Calculated properties

Within PBE+rVV10L, TiSiO4 (F-43m) is found to have a lowest optical phonon at the zone centre (negative if imaginary) of -33.87 cm⁻¹. LiMnSeTe (Cm) (+3% uniaxial strain along [100]) was studied in LAK, where its density of states within about 0.4 eV of the Fermi level equals 0.133 states/eV per atom and its largest spin moment on one atom equals 4.196 μB. CoNi4Si10 (Immm) (ε_[001] = +1%, uniaxial) was studied in GFN1-xTB (tight binding), where its volume equals 15 Å³ per atom. In2GaSb2As (Cm) was studied in DFT (PBE), where its formation energy equals -0.2 eV per atom. Within DFT (PBE), Tl2PbSnICl5 (Pmmm) is found to have a density of 4.484 g/cm³, a mean distance to the nearest neighbour of 3.033 Å, a lattice constant a of 5.595 Å, a lattice constant b of 6.147 Å, a lattice constant c of 11.18 Å and a mean distance from the Tl site to its 12 nearest neighbours of 4.092 Å. Zr3TiSe8 (Pmm2) was studied in PBE+U+D3(BJ) (remark: doubtful: it relaxed to a cell whose proportions differ from the given one's by over 8%), where its volume equals 25 Å³ per atom. ScPb2NbO6 (Pmm2) (ε_[010] = -1.6%, uniaxial) was studied in DFT (PBEsol) (remark: doubtful), where its electron effective mass equals 0.85 electron masses. PtPb3P2 (P1) was studied in DFT (PBE), where its formation energy equals 0.0 eV per atom.